DFT results

* zinc-blende GaAs (F-43m), Ga-Zn pair (Ga_As–Zn_Ga), in the q = -1 charge state: DFT-r2SCAN (remark: such values missed their lab check; one k-point can split like atoms by about 0.3 eV) initial-state contribution to the As 3d XPS binding-energy shift from the pristine crystal, averaged over 3 atoms 3.0 Å from the defect centre -0.33 eV, initial-state As 3d core-level binding energy shift relative to the pristine crystal for an atom 4.3 Å from the defect center -0.30 eV, initial-state contribution to the As 3d XPS binding-energy shift from the pristine crystal, averaged over 3 atoms 5.1 Å from the defect centre -0.23 eV